crystal & symmetry & method & longitudinal wave velocity of the polycrystalline aggregate [km s⁻¹] & polycrystalline transverse sound velocity [km s⁻¹] & Debye temperature (elastic) [K] \\
\hline
V$_{3}$IrN & No. 221 & MACE-MPA-0 (machine-learned potential) & 5.884 & 2.994 & 435.4 \\